Computed values

With DFT (r2SCAN), we obtain for Sc6Tl2B (space group P-3m1, trigonal) a magnetic moment of 0.10 Bohr magnetons per atom.
With DFT (r2SCAN), we obtain for NaCo4O8 (space group I4/m) (remark: the magnetic order is undecided) a magnetic moment of 0.00 Bohr magnetons per atom.